DFT results

[r²SCAN] Sc₆GeTe₂Se₃ in C2/m: average interband ε₂ between 800 and 2500 nm = 16
[r²SCAN] TiNb3Al2C2 in P3m1: average interband ε₂ between 800 and 2500 nm = 28
[r²SCAN] BaAg2Au3 in Cmcm: average interband ε₂ between 800 and 2500 nm = 28
[r²SCAN] Pt₇HfCa₂As₃ in I4̄m2: average interband ε₂ between 800 and 2500 nm = 28
[r²SCAN] CoSc₂Ge₃ in Cm: average interband ε₂ between 800 and 2500 nm = 41
[r²SCAN] BiInAg₁₄ in P4/mmm: average interband ε₂ between 800 and 2500 nm = 41
[r²SCAN] niobium diantimonide in I4/mcm: average interband ε₂ between 800 and 2500 nm = 20
[r²SCAN] RhMgYSi₂ in C2/m: average interband ε₂ between 800 and 2500 nm = 24
[r²SCAN] GaHf₄P in P4/mcc: average interband ε₂ between 800 and 2500 nm = 31
[r²SCAN] Pd₄Te in Fdd2: average interband ε₂ between 800 and 2500 nm = 45
[r²SCAN] Ru₂HfSc in P4/mmm: average interband ε₂ between 800 and 2500 nm = 10
[r²SCAN] Ti6CuP2 in P-62m: average interband ε₂ between 800 and 2500 nm = 34
[r²SCAN] RhCr in Cmmm: average interband ε₂ between 800 and 2500 nm = 55
[r²SCAN] Ga₃Rh₄Ni in Pmmm: average interband ε₂ between 800 and 2500 nm = 32
[r²SCAN] PtMgLiGe in F4̄3m: average interband ε₂ between 800 and 2500 nm = 11
[r²SCAN] AlAu₄Cu₅ in P1̄: average interband ε₂ between 800 and 2500 nm = 30